{"compound": "hydrolytic cleavage of the germanium–silicon bond of the SiGe model compound GeH2F-SiH3 by H2O in an aqueous medium", "system": "3 further explicit waters, in pure water, direct path with no adduct", "method": "r2SCAN-D4/SMD//B3LYP-D4", "remark": "this method missed its lab check; ωB97M-V's barriers for Ge and SiGe are far above those from measured etch rates", "Gibbs energy barrier at 25 °C (largest rise from the reactants or any minimum reached first) [kJ/mol]": 153.2, "log10 of the Eyring rate per bond in s⁻¹ (25 °C, in pure water)": -14.0}
{"compound": "F⁻/NH4⁺ etching of the Si-H bond of the Si(GeH3)3-H cluster (model for SiGe) in water", "system": "3 further explicit waters, etchant at 1 mol/L, its parts already together, associative path", "method": "r2SCAN-D4/SMD//B3LYP-D4", "remark": "this method missed its lab check", "Gibbs energy barrier at 25 °C (largest rise from the reactants or any minimum reached first) [kJ/mol]": 92.9, "log10 of the Eyring rate per bond in s⁻¹ (25 °C, 1 mol/L of preassociated etchant)": -3.5}